First-principles data

The (11-20) surface of B2PSb in R3m (5.2 Å film) was studied in PBEsol, where its surface energy γ equals 1.34 J m⁻².
Within LDA, the (100) surface of orthorhombic PtRb2Te2 in Immm, No. 71 (10.0 Å film) (remark: doubtful) is found to have a workfunction of 3.63 eV.